Calculations on SiH2I2 on Ni-terminated δ-Ni2Si(100) (b < a < c setting) with 13.4 Si nm⁻² preadsorbed (simulation cell of 1.05 nm² in the surface plane) with rev-vdW-DF2 yield a net atoms-in-molecules (AIM) charge of the adsorbate of 0.02 e, an adsorption-induced work function change of -0.37 eV and a highest-frequency harmonic mode of the adsorbate of 2193 cm⁻¹.

Calculations on (CH3)3CNH2* on O-precovered Mo(110), 10.7 O nm⁻² (simulation cell of 1.12 nm² in the surface plane) with rev-vdW-DF2 (remark: the layer has a lower arrangement that the search missed) yield a net atoms-in-molecules (AIM) charge of the adsorbate of 0.17 e, an adsorption-induced work function change of -1.16 eV and a highest-frequency harmonic mode of the adsorbate of 3332 cm⁻¹.

Calculations on NO adsorbed on the clean GaN(10-10) surface (molecular adsorbate, areal density 1.01 nm⁻²) with r2SCAN+rVV10 yield a net QTAIM charge of the adsorbate of -0.67 e, a vacuum level shift ΔE_vac due to adsorption of 0.73 eV and a magnitude of the net Hirshfeld spin moment on the adsorbate of 0.84 μB.

With r2SCAN+rVV10, we obtain for Hf(OiPr)4 adsorbed on Si0.5Ge0.5(100)-(2×1), with one H on each dimer atom (coverage 0.41 per nm², intact) (remark: one random arrangement of the alloy; at best metastable, as a reacted form is lower in r2SCAN+rVV10) a net QTAIM charge of the adsorbate of -0.03 e and a vacuum level shift ΔE_vac due to adsorption of -0.31 eV.

Calculations on Al/Ru-terminated RuAl(110) with adsorbed CH3N(CH2)CH3 with rev-vdW-DF2 yield a net atoms-in-molecules (AIM) charge of the adsorbate of -0.24 e, a ΔΦ (after minus before adsorption) at one adsorbate per 1.01 nm² of -1.11 eV and a highest-frequency harmonic mode of the adsorbate of 3043 cm⁻¹.

Calculations on NH2NH* on F-precovered Ru(0001), 11.8 F nm⁻² (simulation cell of 1.02 nm² in the surface plane) with rev-vdW-DF2 yield a net atoms-in-molecules (AIM) charge of the adsorbate of 0.05 e, an adsorption-induced work function change of -0.77 eV and a highest-frequency harmonic mode of the adsorbate of 3258 cm⁻¹.

With r2SCAN+rVV10, we obtain for Hf(NMe2)4 adsorbed on fluorinated rutile GeO2(110), with 5.6 terminal F and 5.6 bridging F per nm² (molecular adsorbate, areal density 0.93 nm⁻²) (remark: the gap nearly closes, so it's sensitive to the cell and method; a lower structure may have been missed) a net QTAIM charge of the adsorbate of 1.29 e, a vacuum level shift ΔE_vac due to adsorption of -3.32 eV and a magnitude of the net Hirshfeld spin moment on the adsorbate of 1.43 μB.

Calculations on acetylacetone (enol) adsorbed on Ge(110), with one H on each top Ge atom (coverage 0.74 per nm², intact) with r2SCAN+rVV10 yield a net QTAIM charge of the adsorbate of -0.02 e and a vacuum level shift ΔE_vac due to adsorption of -0.28 eV.

With r2SCAN+rVV10, we obtain for OH adsorbed on an amorphous Si3N4 surface carrying 4.3 F and 4.3 NH per nm² (molecular adsorbate, areal density 0.86 nm⁻²) (remark: one small patch, and a learned potential made the glass; the surface is metastable, as it has a lower form; a bond of the surface opens) a net QTAIM charge of the adsorbate of -0.82 e, a vacuum level shift ΔE_vac due to adsorption of 0.00 eV and a magnitude of the net Hirshfeld spin moment on the adsorbate of 0.00 μB.

With rev-vdW-DF2, we obtain for atomic Mo adsorbed on Si-terminated Mo3Si(110) precovered with 5.9 Si per nm² (simulation cell of 1.35 nm² in the surface plane) (remark: the surface itself rearranges) a net atoms-in-molecules (AIM) charge of the adsorbate of 0.13 e, an adsorption-induced work function change of -0.11 eV and a highest-frequency harmonic mode of the adsorbate of 230 cm⁻¹.

With rev-vdW-DF2, we obtain for CH3CHI/Ir(111) (methylcyclopentadienyl precoverage 1.9 nm⁻²) (simulation cell of 1.61 nm² in the surface plane) a net atoms-in-molecules (AIM) charge of the adsorbate of -0.10 e, an adsorption-induced work function change of -0.14 eV and a highest-frequency harmonic mode of the adsorbate of 2983 cm⁻¹.

With rev-vdW-DF2, we obtain for AlH(CH3)2 adsorbed on Al-terminated θ-CuAl2(001) precovered with 9.6 Cl per nm² (1.46 nm² cell) (remark: the surface itself rearranges; the layer rearranges into a higher form than its reference, and a lower one may exist; the layer has a lower arrangement that the search missed; may include a further rebuilding of the surface) a net atoms-in-molecules (AIM) charge of the adsorbate of 0.07 e, an adsorption-induced work function change of -0.25 eV and a highest-frequency harmonic mode of the adsorbate of 3050 cm⁻¹.

With rev-vdW-DF2, we obtain for SiH3SiH2 on Si-precovered (11.8 nm⁻²), Si-terminated TaSi2(10-12) (simulation cell of 1.53 nm² in the surface plane) a net atoms-in-molecules (AIM) charge of the adsorbate of 0.15 e, an adsorption-induced work function change of -0.26 eV and a highest-frequency harmonic mode of the adsorbate of 2155 cm⁻¹.

Calculations on SiH2Cl2 adsorbed on Si-terminated MnP-type RhSi(011) (axes b < a < c) precovered with 20.2 Rh per nm² (1.58 nm² cell) with rev-vdW-DF2 (remark: an adsorbed state may be short-lived; it may split as it lands) yield a net atoms-in-molecules (AIM) charge of the adsorbate of 0.07 e, an adsorption-induced work function change of -0.61 eV and a highest-frequency harmonic mode of the adsorbate of 2205 cm⁻¹.

With rev-vdW-DF2, we obtain for atomic H adsorbed on Si-terminated NbSi2(10-12) precovered with 11.7 Si per nm² (simulation cell of 1.53 nm² in the surface plane) (remark: the layer has a lower arrangement that the search missed) a net atoms-in-molecules (AIM) charge of the adsorbate of -0.62 e, an adsorption-induced work function change of -0.09 eV and a highest-frequency harmonic mode of the adsorbate of 2027 cm⁻¹.

Calculations on Rh(CH2CHCH2)3* on H-precovered Rh(211), 11.2 H nm⁻² (simulation cell of 1.78 nm² in the surface plane) with rev-vdW-DF2 yield a net atoms-in-molecules (AIM) charge of the adsorbate of -0.08 e, an adsorption-induced work function change of -1.08 eV and a highest-frequency harmonic mode of the adsorbate of 3105 cm⁻¹.

Calculations on adsorbed Si2Cl6 on Si-terminated CoSi2(111) carrying 8.1 pre-adsorbed Cl per nm² (simulation cell of 1.12 nm² in the surface plane) with rev-vdW-DF2 (remark: the surface itself rearranges) yield a net atoms-in-molecules (AIM) charge of the adsorbate of 0.01 e, an adsorption-induced work function change of -0.01 eV and a highest-frequency harmonic mode of the adsorbate of 595 cm⁻¹.

Calculations on Si3H8* on Si-terminated NiSi2(111) precovered by PF3* at 1.7 nm⁻² (simulation cell of 1.15 nm² in the surface plane) with rev-vdW-DF2 yield a net atoms-in-molecules (AIM) charge of the adsorbate of -0.05 e, an adsorption-induced work function change of 0.07 eV and a highest-frequency harmonic mode of the adsorbate of 2150 cm⁻¹.

With rev-vdW-DF2, we obtain for SiH3SiH2 on the Co/Si-terminated (100) surface of CoSi at an initial CO coverage of 3.4 nm⁻² (simulation cell of 1.17 nm² in the surface plane) a net atoms-in-molecules (AIM) charge of the adsorbate of 0.12 e, an adsorption-induced work function change of -0.08 eV and a highest-frequency harmonic mode of the adsorbate of 2119 cm⁻¹.

Calculations on Al(CH3)3 on the Al/Co-terminated (110) surface of CoAl at an initial CH2CHCH2 coverage of 3.3 nm⁻² (simulation cell of 0.91 nm² in the surface plane) with rev-vdW-DF2 yield a net atoms-in-molecules (AIM) charge of the adsorbate of 0.12 e, an adsorption-induced work function change of 0.29 eV and a highest-frequency harmonic mode of the adsorbate of 3070 cm⁻¹.

With rev-vdW-DF2, we obtain for Al(CH3)2Cl adsorbed on Al/Ni-terminated NiAl(110) precovered with 1.2 iPr-dad per nm² (1.64 nm² cell, iPr-dad: 1,4-diisopropyl-1,4-diazabutadiene) a net atoms-in-molecules (AIM) charge of the adsorbate of -0.22 e, an adsorption-induced work function change of 0.25 eV and a highest-frequency harmonic mode of the adsorbate of 3014 cm⁻¹.

Calculations on Mo(NH3)P(PF3)3 adsorbed on the Mo/N-terminated (001) surface of β-Mo2N with rev-vdW-DF2 (remark: some starts fell apart, so it may be short-lived) yield a net atoms-in-molecules (AIM) charge of the adsorbate of -1.01 e, a ΔΦ (after minus before adsorption) at one adsorbate per 1.62 nm² of 0.34 eV and a highest-frequency harmonic mode of the adsorbate of 3396 cm⁻¹.

Calculations on Ti(OMe)4 adsorbed on bare monoclinic HfO2(-111) (molecular adsorbate, areal density 0.76 nm⁻²) with r2SCAN+rVV10 yield a net QTAIM charge of the adsorbate of -0.13 e and a vacuum level shift ΔE_vac due to adsorption of -0.78 eV.